DFT results

DFT (PBEsol) predicts that Zr4Ni5Pt3Sn4 [P-43m] has a min. optical phonon freq. at Γ (imag. as negative) of -60.86 cm^-1.
HSE06+D3(BJ) gives C8H12O4 [P-1] (at 4 GPa) a min. optical phonon freq. at Γ (imag. as negative) of 97.30 cm^-1.
PET-OMAD-S (machine-learned potential) predicts that Pt2Zn4InSi [P-6m2] has a min. optical phonon freq. at Γ (imag. as negative) of 36.50 cm^-1.
MEAM (force field) predicts that Fe5Mn2Ni3 [P2/m] has a min. optical phonon freq. at Γ (imag. as negative) of -41.47 cm^-1.
PET-MAD-S 1.6 (machine-learned potential) gives MAX-phase CGaZr2 a min. optical phonon freq. at Γ (imag. as negative) of 67.39 cm^-1.
PET-MAD-S 1.6 (machine-learned potential) gives Mg2Ge2BiSb3 [C2] a min. optical phonon freq. at Γ (imag. as negative) of 41.29 cm^-1.
PET-OMat-S (machine-learned potential) gives CoCuIn8Ni2 [P422] a min. optical phonon freq. at Γ (imag. as negative) of 37.54 cm^-1.
MACE-MPA-0 (machine-learned potential) predicts that HfIn5Rh [P4/mmm] has a min. optical phonon freq. at Γ (imag. as negative) of 75.27 cm^-1.
SevenNet-l3i5 (machine-learned potential) predicts that BaVF6 [R-3m] has a min. optical phonon freq. at Γ (imag. as negative) of 40.54 cm^-1.
MACE-MPA-0 (machine-learned potential) predicts that InYTe2 [Cccm] has a min. optical phonon freq. at Γ (imag. as negative) of -27.87 cm^-1.
rVV10 predicts that C6H8Cl2N2Ni [P2/c] has a min. optical phonon freq. at Γ (imag. as negative) of 33.50 cm^-1.
HISS gives TiMo2AlC2 [P63/mmc] a min. optical phonon freq. at Γ (imag. as negative) of 71.28 cm^-1.
MACE-MPA-0 (machine-learned potential) predicts that Hf2O6PbSr [Imm2] has a min. optical phonon freq. at Γ (imag. as negative) of 40.98 cm^-1.
PET-OMat-S (machine-learned potential) gives Ag2CuIn2 [C2/m] a min. optical phonon freq. at Γ (imag. as negative) of 45.31 cm^-1.
rVV10 gives Al3F4InS4 [P3m1] a min. optical phonon freq. at Γ (imag. as negative) of 66.02 cm^-1.
DFT (PBEsol) gives TaW7 [Cmmm] a min. optical phonon freq. at Γ (imag. as negative) of 143.8 cm^-1.